First-principles data

crystal; symmetry; theory; remark; net magnetic moment μ [μB per atom]
trigonal Ti2Nb; P-3m1; r2SCAN+rVV10; -; 0.00
triclinic ordered Mg0.75Cd0.25Sb2; P1; r2SCAN+rVV10; -; 0.00
tetragonal Ba4HgAl6O14; I-42m; r2SCAN; -; 0.00
V2O3(SeO3)2; P21/c; r2SCAN; -; 0.00
orthorhombic AlP; Ima2; r2SCAN; -; 0.00
monoclinic Ga2GeSi2As2Se2; C2; r2SCANh; -; 0.00
CsNa4Ba; F-43m; r2SCAN; -; 0.00
orthorhombic ZnHfN2; Pmc21; PBEsol; -; 0.00
tetragonal BeSiP2; I-42d; HSE06; -; 0.00
orthorhombic NaPbAt3; Imm2; r2SCAN+rVV10; -; 0.00
rhombohedral CoMoN3; R-3; r2SCAN+rVV10; -; 0.00
monoclinic Mg4NiO5; C2/m; r2SCAN+U; the magnetic order is undecided; 0.20
cubic Bi5Se8; F-43m; r2SCAN+rVV10; the magnetic order is undecided; 0.06
monoclinic NaNb3O6F3; C2; r2SCAN; -; 0.00
rhombohedral BaZnOTe; R3m; rev-vdW-DF2; -; 0.00
triclinic Rb2Ni3SbO8; P-1; r2SCAN+U; the magnetic order is undecided; 0.21